Simulation summary

zero-bias MIM junction of FE HfO<sub>2</sub>(001) (Pca2_1) with W(110) on both sides, 8 cation planes thick, bcc W strained to fit the film, abrupt single-domain model, polarization counted from cubic fluorite, with 1 O added for each outermost cation at its top interface, polarized toward the top interface
functional: LDA on r2SCAN+rVV10 geometries
remark: not checked against measurements
normal component of the electric field within the film (negative if directed against the polarisation): 0.2 MV/cm